Relaxed structures from a DFT study of Ni at the coincidence interface of Rh(111) with O-terminated α-quartz SiO2(0001)

They can include metastable forms and reference structures, such as a clean host or a free molecule. Learned potentials proposed many of the starting structures, and made any amorphous part.

A periodic cell (NiO48Rh91Si20, net moment 1.3 μB), relaxed in r2SCAN with the first 25 atoms held:
160
Lattice="9.4058 2.3273 0 -6.7184 6.982 0 1.2485 0.1723 25.9086" pbc="T T T"
Si 6.759 2.801 22.11
Si -1.368 5.138 22.058
Si 3.538 5.823 22.062
Si 2.086 1.313 22.208
O 3.373 4.377 22.746
O -1.417 3.805 22.944
O 6.399 4.162 22.872
O -1.533 6.417 23.088
O -4.511 6.906 23.083
O 6.554 1.607 23.213
O 1.36 2.375 23.244
O 3.611 6.901 23.314
Rh -2.983 6.443 24.559
Rh 3.714 4.147 24.734
Rh -0.254 1.803 24.829
Rh 5.121 1.808 24.815
Rh 1.062 4.144 24.845
Rh 6.403 4.155 24.824
Rh -0.327 6.392 24.82
Rh 5.032 6.444 24.834
Rh 1.053 8.769 24.837
Rh 3.719 8.832 24.817
Rh 2.431 1.874 24.937
Rh -1.655 4.065 24.865
Rh 2.333 6.461 24.858
Rh 2.509 0.867 1.046
Rh 3.826 3.198 1.037
Rh 6.521 3.208 1.04
Rh -0.217 5.514 1.032
Rh 5.143 5.524 1.049
Rh 1.155 7.862 1.049
Rh -0.191 0.85 1.105
Rh -1.561 3.197 1.107
Rh 1.157 3.203 1.114
Rh -2.92 5.52 1.055
Rh 2.479 5.515 1.115
Rh -1.545 7.833 1.119
Rh 3.845 7.854 1.063
Rh 7.86 2.392 3.245
Rh -4.237 4.738 3.245
Rh -0.201 2.399 3.269
Rh 2.489 2.399 3.262
Rh 5.18 2.395 3.277
Rh -1.557 4.717 3.281
Rh 1.138 4.734 3.273
Rh 3.83 4.722 3.258
Rh 6.518 4.718 3.271
Rh -0.205 7.046 3.256
Rh 2.484 7.048 3.293
Rh -5.572 7.052 3.26
Rh -2.879 7.051 3.291
Rh 1.145 1.623 5.468
Rh 3.826 1.62 5.477
Rh 6.517 1.625 5.463
Rh -2.896 3.943 5.464
Rh -0.2 3.949 5.462
Rh 2.486 3.946 5.468
Rh 5.17 3.947 5.461
Rh 7.864 3.944 5.461
Rh -4.235 6.277 5.472
Rh -1.542 6.272 5.467
Rh 1.153 6.281 5.468
Rh 3.829 6.275 5.471
Rh 2.491 8.604 5.468
Rh -0.185 5.505 7.636
Rh 5.175 5.502 7.642
Rh -0.203 0.847 7.658
Rh 2.474 0.846 7.682
Rh -1.531 3.165 7.664
Rh 1.138 3.176 7.679
Rh 3.823 3.174 7.669
Rh 6.524 3.168 7.674
Rh -2.882 5.488 7.659
Rh 2.484 5.487 7.7
Rh -1.541 7.825 7.662
Rh 1.155 7.829 7.66
Rh 3.823 7.822 7.686
Rh 5.16 2.399 9.812
Rh -1.518 4.669 9.846
Rh 6.498 4.691 9.848
Rh -2.897 7.034 9.801
Rh -0.184 7.046 9.799
Rh 5.175 7.04 9.823
Rh -0.202 2.369 9.871
Rh 2.463 2.376 9.926
Rh 7.852 2.375 9.899
Rh 1.169 4.713 9.908
Rh 3.795 4.713 9.865
Rh -5.571 7.022 9.863
Rh 2.492 7.035 9.951
Rh 3.844 1.57 11.941
Rh -2.852 3.947 11.942
Rh -1.546 6.24 11.867
Rh 6.478 1.66 12.013
Rh 5.152 3.946 11.964
Rh -0.172 3.96 12.037
Rh 7.82 3.987 12.03
Rh 3.878 6.323 12.047
Rh 1.146 1.52 12.055
Rh -4.171 6.269 12.064
Rh 1.092 6.377 12.06
Rh 2.474 8.597 12.051
Rh 2.471 3.981 12.24
O 5.48 5.989 13.643
O 9.81 2.533 13.735
O 3.922 3.732 13.736
O 5.011 1.39 13.759
O 1.124 4.037 13.812
O 7.893 4.334 13.994
O 0.286 6.515 14.069
O -3.666 6.214 14.16
Ni -1.674 6.52 14.27
Si 4.369 2.547 14.75
Si 8.905 3.387 14.806
Si -3.603 4.723 14.821
Si 1.119 5.34 14.817
O 2.573 5.912 15.239
O -2.035 4.828 15.4
O 3.218 1.839 15.632
O 0.594 1.862 15.686
O 5.521 3.111 15.717
O 8.074 2.441 15.845
O 4.952 6.574 16.098
O 0.404 4.93 16.215
Si 1.911 1.583 16.557
Si 3.476 6.105 16.568
Si 6.689 2.523 16.667
Si -1.092 4.688 16.75
O -0.446 8.021 17.15
O -4.86 7.069 17.184
O -1.26 3.222 17.345
O 3.48 4.722 17.398
O 2.976 7.281 17.553
O 1.946 2.607 17.794
O -1.488 5.794 17.863
O 6.762 3.458 17.978
Si 3.753 8.5 18.289
Si 2.627 3.88 18.489
Si -0.953 7.214 18.459
Si 7.338 4.844 18.553
O 9.301 2.335 19.04
O 6.156 5.821 18.999
O 1.439 4.753 19.13
O -2.166 7.979 19.207
O 4.8 7.981 19.399
O 0.267 7.025 19.503
O 3.615 3.41 19.667
O -1.079 2.275 19.807
Si 5.695 6.865 20.137
Si 4.363 2.154 20.341
Si 9.11 3.286 20.33
Si 1.046 5.829 20.265
O 5.823 2.618 20.814
O 1.175 1.282 20.883
O -2.471 5.258 20.877
O 2.357 6.321 21.056
O 4.892 6.015 21.227
O 0.079 5.178 21.361
O 3.563 1.635 21.644
O 8.279 2.646 21.553

A slab (NiO48Rh91Si20, net moment 4.3 μB), relaxed in r2SCAN with the first 25 atoms held:
160
Lattice="9.4058 2.3273 0 -6.7184 6.982 0 0 0 39.36" pbc="T T F"
Si 6.759 2.801 15.211
Si -1.368 5.138 15.159
Si 3.538 5.823 15.162
Si 2.086 1.313 15.308
O 3.373 4.377 15.846
O -1.417 3.805 16.044
O 6.399 4.162 15.973
O -1.533 6.417 16.189
O -4.511 6.906 16.183
O 1.36 2.375 16.344
O -0.164 8.589 16.314
O 3.611 6.901 16.414
Rh -2.983 6.443 17.659
Rh 3.714 4.147 17.835
Rh -0.254 1.803 17.93
Rh 5.121 1.808 17.916
Rh 1.062 4.144 17.946
Rh 6.403 4.155 17.924
Rh -0.327 6.392 17.92
Rh 5.032 6.444 17.935
Rh -5.687 6.505 17.917
Rh 1.053 8.769 17.938
Rh 2.431 1.874 18.037
Rh -1.655 4.065 17.965
Rh 2.333 6.461 17.959
O -1.007 1.523 6.526
O 3.76 2.567 6.522
O -4.147 4.896 6.541
O 0.38 6.108 6.5
O 3.198 3.74 7.469
O -4.701 6.044 7.519
O -0.065 7.27 7.524
O -1.517 2.645 7.561
Si 0.859 6.036 8.043
Si -0.591 1.414 8.086
Si 4.126 2.561 8.099
Si -3.801 4.829 8.12
O 2.369 6.277 8.491
O 0.896 1.687 8.587
O 5.584 2.908 8.636
O -2.351 5.136 8.696
O 3.456 1.51 9.123
O 8.156 2.642 9.066
O 0.23 5.002 9.106
O 4.898 6.104 9.117
Si 1.97 1.364 9.743
Si 6.691 2.545 9.748
Si 3.395 5.96 9.692
Si -1.219 4.815 9.792
O 3.217 4.478 10.316
O -4.935 6.851 10.319
O -0.268 8.047 10.335
O -1.295 3.298 10.352
O 3.126 7.01 10.893
O 1.786 2.401 10.976
O 6.607 3.58 10.986
O -1.406 5.822 11.043
Si -5.677 6.042 11.511
Si -2.098 2.58 11.568
Si 2.478 3.737 11.56
Si -0.884 7.244 11.599
O -3.243 3.576 12.082
O 1.358 4.685 12.22
O 2.532 9.228 12.166
O -2.123 8.009 12.3
O 3.555 3.382 12.709
O -4.617 5.714 12.673
O 0.301 7.035 12.678
O -1.087 2.246 12.791
Si -3.703 4.544 13.283
Si -0.313 0.957 13.398
Si 4.353 2.175 13.425
Si 1.047 5.783 13.368
O 5.796 2.666 13.923
O 1.147 1.296 13.987
O -2.452 5.268 13.986
O 2.384 6.27 14.119
O 4.922 5.985 14.36
O 0.097 5.159 14.496
O 8.267 2.674 14.642
O 3.553 1.639 14.726
Rh 5.075 3.373 20.045
Rh 7.771 3.383 20.047
Rh 1.03 5.691 20.043
Rh 1.056 1.028 20.12
Rh 3.757 1.04 20.054
Rh -3.014 3.374 20.058
Rh -0.313 3.373 20.117
Rh 2.404 3.379 20.122
Rh -4.314 5.702 20.071
Rh -1.672 5.696 20.06
Rh 3.727 5.69 20.123
Rh -0.295 8.009 20.128
Rh 2.404 8.038 20.059
Rh -1.639 2.572 22.277
Rh 1.047 2.578 22.29
Rh 3.738 2.573 22.26
Rh 6.425 2.576 22.284
Rh 9.105 2.571 22.259
Rh -2.987 4.916 22.253
Rh -0.308 4.899 22.29
Rh 2.388 4.91 22.283
Rh 5.078 4.901 22.267
Rh -4.327 7.228 22.269
Rh -1.629 7.231 22.294
Rh 1.042 7.224 22.275
Rh 3.732 7.228 22.297
Rh -0.297 1.801 24.476
Rh 2.397 1.798 24.477
Rh 5.077 1.799 24.479
Rh -1.649 4.13 24.472
Rh 1.045 4.13 24.477
Rh 3.736 4.122 24.465
Rh 6.419 4.13 24.468
Rh -5.672 6.454 24.474
Rh -2.985 6.454 24.471
Rh -0.298 6.453 24.484
Rh 2.392 6.457 24.476
Rh 5.077 6.454 24.474
Rh 1.044 8.784 24.475
Rh 1.043 1.032 26.67
Rh 3.734 1.025 26.678
Rh -2.983 3.35 26.665
Rh -0.296 3.35 26.682
Rh 2.384 3.361 26.671
Rh 5.074 3.353 26.673
Rh 7.767 3.354 26.673
Rh -4.329 5.68 26.68
Rh -1.635 5.68 26.683
Rh 1.047 5.687 26.676
Rh 3.735 5.681 26.686
Rh -0.295 8.012 26.695
Rh 2.397 8.014 26.671
Rh -1.642 2.584 28.862
Rh 1.053 2.576 28.863
Rh 3.733 2.573 28.852
Rh 6.421 2.579 28.86
Rh 9.106 2.579 28.857
Rh -2.98 4.906 28.851
Rh -0.3 4.909 28.859
Rh 2.39 4.907 28.854
Rh 5.082 4.903 28.855
Rh -4.323 7.236 28.853
Rh -1.641 7.233 28.882
Rh 1.046 7.237 28.856
Rh 3.736 7.236 28.859
Rh -0.296 1.803 31.011
Rh 2.384 1.804 31.014
Rh 5.074 1.872 31.04
Rh -1.641 4.128 31.017
Rh 1.047 4.128 31.013
Rh 3.73 4.133 31.011
Rh 6.425 4.134 31.015
Rh -3.042 6.421 31.038
Rh -0.234 6.426 31.043
Rh -5.677 6.459 31.012
Rh 2.395 6.459 31.011
Rh 5.074 6.453 31.011
Rh 1.05 8.79 31.016
Ni -1.642 7.233 32.811

A slab (NiO48Rh91Si20, net moment 9.1 μB), relaxed in r2SCAN with the first 25 atoms held:
160
Lattice="9.4058 2.3273 0 -6.7184 6.982 0 0 0 39.36" pbc="T T F"
Si 6.759 2.801 15.211
Si -1.368 5.138 15.159
Si 3.538 5.823 15.162
Si 2.086 1.313 15.308
O 3.373 4.377 15.846
O -1.417 3.805 16.044
O 6.399 4.162 15.973
O -1.533 6.417 16.189
O -4.511 6.906 16.183
O 1.36 2.375 16.344
O -0.164 8.589 16.314
O 3.611 6.901 16.414
Rh -2.983 6.443 17.659
Rh 3.714 4.147 17.835
Rh -0.254 1.803 17.93
Rh 5.121 1.808 17.916
Rh 1.062 4.144 17.946
Rh 6.403 4.155 17.924
Rh -0.327 6.392 17.92
Rh 5.032 6.444 17.935
Rh -5.687 6.505 17.917
Rh 1.053 8.769 17.938
Rh 2.431 1.874 18.037
Rh -1.655 4.065 17.965
Rh 2.333 6.461 17.959
O -1.007 1.522 6.525
O 3.76 2.568 6.522
O -4.148 4.896 6.54
O 0.38 6.108 6.499
O 3.198 3.74 7.469
O -4.702 6.044 7.519
O -0.065 7.269 7.523
O -1.517 2.645 7.56
Si 0.859 6.035 8.043
Si -0.591 1.414 8.086
Si 4.126 2.56 8.098
Si -3.802 4.829 8.119
O 2.368 6.277 8.491
O 0.896 1.686 8.586
O 5.584 2.907 8.636
O -2.351 5.136 8.695
O 3.456 1.51 9.122
O 8.156 2.642 9.066
O 0.23 5.002 9.105
O 4.897 6.104 9.116
Si 1.97 1.363 9.743
Si 6.691 2.545 9.748
Si 3.394 5.96 9.691
Si -1.22 4.814 9.791
O 3.217 4.478 10.315
O -4.935 6.85 10.319
O -0.268 8.047 10.334
O -1.295 3.298 10.351
O 3.126 7.01 10.893
O 1.786 2.4 10.976
O 6.607 3.58 10.986
O -1.406 5.822 11.042
Si -5.677 6.042 11.511
Si -2.098 2.58 11.568
Si 2.478 3.737 11.56
Si -0.884 7.244 11.598
O -3.243 3.576 12.082
O 1.358 4.684 12.22
O 2.532 9.227 12.166
O -2.122 8.009 12.3
O 3.555 3.381 12.708
O -4.617 5.714 12.672
O 0.302 7.034 12.678
O -1.087 2.245 12.791
Si -3.703 4.544 13.283
Si -0.312 0.957 13.398
Si 4.353 2.175 13.425
Si 1.047 5.782 13.368
O 5.796 2.666 13.923
O 1.147 1.295 13.987
O -2.452 5.268 13.986
O 2.384 6.27 14.119
O 4.922 5.984 14.36
O 0.097 5.159 14.495
O 8.267 2.674 14.641
O 3.553 1.639 14.726
Rh 5.075 3.373 20.045
Rh 7.771 3.383 20.047
Rh 1.03 5.691 20.044
Rh 1.055 1.028 20.12
Rh 3.757 1.04 20.055
Rh -3.014 3.374 20.058
Rh -0.313 3.374 20.118
Rh 2.403 3.379 20.121
Rh -4.315 5.701 20.071
Rh -1.672 5.696 20.06
Rh 3.727 5.69 20.123
Rh -0.296 8.009 20.128
Rh 2.404 8.039 20.059
Rh -1.638 2.573 22.278
Rh 1.047 2.578 22.291
Rh 3.737 2.573 22.26
Rh 6.425 2.576 22.284
Rh 9.104 2.571 22.259
Rh -2.987 4.916 22.253
Rh -0.307 4.899 22.291
Rh 2.388 4.91 22.282
Rh 5.078 4.901 22.266
Rh -4.327 7.228 22.269
Rh -1.629 7.232 22.293
Rh 1.042 7.225 22.275
Rh 3.732 7.228 22.297
Rh -0.297 1.799 24.476
Rh 2.397 1.797 24.478
Rh 5.077 1.798 24.482
Rh -1.648 4.132 24.475
Rh 1.046 4.13 24.479
Rh 3.736 4.122 24.464
Rh 6.418 4.129 24.466
Rh -5.67 6.454 24.474
Rh -2.985 6.454 24.471
Rh -0.298 6.454 24.483
Rh 2.391 6.458 24.476
Rh 5.077 6.454 24.473
Rh 1.045 8.783 24.475
Rh 1.044 1.031 26.673
Rh 3.734 1.024 26.678
Rh -2.983 3.349 26.661
Rh -0.295 3.348 26.683
Rh 2.382 3.362 26.665
Rh 5.075 3.353 26.671
Rh 7.77 3.356 26.667
Rh -4.328 5.679 26.682
Rh -1.636 5.675 26.678
Rh 1.045 5.687 26.677
Rh 3.734 5.682 26.683
Rh -0.295 8.011 26.695
Rh 2.395 8.014 26.672
Rh -1.64 2.584 28.859
Rh 1.059 2.574 28.868
Rh 3.741 2.575 28.853
Rh 6.413 2.578 28.86
Rh 9.099 2.578 28.86
Rh -2.978 4.908 28.855
Rh -0.297 4.91 28.865
Rh 2.39 4.906 28.851
Rh 5.082 4.904 28.851
Rh -4.321 7.235 28.861
Rh -1.643 7.242 28.886
Rh 1.04 7.237 28.863
Rh 3.735 7.236 28.858
Ni 5.074 1.956 30.936
Rh -0.289 1.798 31.014
Rh 2.417 1.804 31.023
Rh -1.64 4.122 31.019
Rh 1.056 4.124 31.018
Rh 3.735 4.139 31.004
Rh 6.429 4.14 31.007
Rh -3.061 6.414 31.04
Rh -0.228 6.42 31.049
Rh 5.076 6.449 31.016
Rh -5.692 6.46 31.016
Rh 2.396 6.458 31.017
Rh 1.019 8.79 31.023
Rh -1.656 7.47 32.752
